First-principles data

- monoclinic calcium manganese fluoride CaMnF$_5$ (#15), magnesium at the manganese position (MgMn), 1 in 4: HSE06 (remark: not the ground state) calculated energy gap between occupied and unoccupied states 0.738 eV, cell spin magnetic moment 11 Bohr magnetons, largest local spin magnetic moment μ$_{spin}$ 3.289 Bohr magnetons
- orthorhombic sodium copper zirconium telluride NaCuZrTe$_3$ (#62), selenium at the tellurium position (SeTe) (next to 2 Na and 3 Zr), 1 in 24: PBEsol calculated energy gap between occupied and unoccupied states 0.000 eV
- trigonal indium nickel selenide In$_7$NiSe$_8$ (#156), close pair: optPBE-vdW (remark: doubtful: the moment doesn't fit the electron count, so bands are partly filled on this k-mesh) calculated energy gap between occupied and unoccupied states 0.000 eV
- Cr4CoGaS8 (F-43m): PBEsol (remark: doubtful: the moment doesn't fit the electron count, so bands are partly filled on this k-mesh) calculated energy gap between occupied and unoccupied states 0.000 eV
- trigonal ordered Hf$_{0.5}$Zr$_{0.5}$S$_{0.25}$Se$_{1.75}$ (#156), neutral vacancy on the sulfur sublattice (VS), 48-atom cell: HSE06+D3(BJ) (remark: doubtful: the moment doesn't fit the electron count, so bands are partly filled on this k-mesh) calculated energy gap between occupied and unoccupied states 0.000 eV, cell spin magnetic moment 1.5 Bohr magnetons, largest local spin magnetic moment μ$_{spin}$ 0.168 Bohr magnetons
- cubic magnesium peroxide, indium at the magnesium position (InMg), 25% In: PBEsol calculated energy gap between occupied and unoccupied states 1.134 eV
- ZrPdSi (Pnma), Zn substituting for Si, 12.5% Zn: BEEF-vdW calculated energy gap between occupied and unoccupied states 0.000 eV
- hexagonal GaTe (P63/mmc), Si substituting for Te, 25% Si: r²SCAN+rVV10 calculated energy gap between occupied and unoccupied states 0.000 eV